Simulation summary

When aniline adsorbed on fluorinated bixbyite Y2O3(111), with 9.3 F per nm² (coverage 0.52 × 10¹⁴ cm⁻², molecular state) is calculated with r²SCAN+rVV10 (remark: one of several forms of this termination), the shortest N-Y bond length between adsorbate and surface is 2.61 angstrom and the largest change in d(C–N) from the free to the adsorbed molecule is 0.037 angstrom.